## low-quartz SiO₂(101̄0) with 7.6 vicinal silanols per nm², reaction O-H* + AlMe3 → O-AlMe2* + CH4 (first ligand exchange), 1.31 nm² cell
transition-state theory on ωB97M-V//r2SCAN+rVV10 results
remark: r2SCAN+rVV10 missed its lab check on barriers
log10 r (r in s⁻¹ per free site), from the gas phase at 1 Torr and 200 °C: 4.8
log10 r (r in s⁻¹ per free site), from the gas phase at 1 Torr and 300 °C: 3.8
log10 r (r in s⁻¹ per free site), from the gas phase at 1 Torr and 400 °C: 3.1
base-10 logarithm of the rate constant (s⁻¹) at 100 °C, with the adsorbed state as the initial state: 5.5
base-10 logarithm of the rate constant (s⁻¹) at 200 °C, with the adsorbed state as the initial state: 7.0
base-10 logarithm of the rate constant (s⁻¹) at 300 °C, with the adsorbed state as the initial state: 7.9